First-principles data

N2H4 on low-cristobalite SiO2(101) with OSiMe3 and OH densities of 2.4 and 2.4 per nm², respectively, molecularly adsorbed at 0.61 per nm² by r²SCAN+rVV10 (remark: one of several forms of this termination) → closest H···N hydrogen-bonding contact, surface O-H as donor 1.64 Å, largest-magnitude change in N-N bond length on adsorption (signed) 0.007 Å, largest change in N-H bond length on adsorption 0.004 Å